- Al at the Σ3 (110) twist grain boundary in bcc Mo, substituting on the most compressed Mo site, one solute atom per 0.84 nm²: r²SCAN (remark: this method missed its lab check) energy change on moving the solute from a substitutional site in bulk Mo to the segregation site 0.12 eV